DFT results

compound & system & theory & remark & Fermi level above the conduction band edge (undoped host with as many electrons in rigid bands) [eV] & density of states at the Fermi level (undoped host with as many electrons in rigid bands) [per eV per cm³] \\
\hline
BAs (F-43m) with 3.12% of the As atoms replaced by Se (1.1×10²¹ cm⁻³) & periodic array of neutral dopants, at the undoped r2SCAN lattice, no spin-orbit coupling & HSE06 on r2SCAN geometries & not checked against measurements & 0.307 & 6.7e+21 \\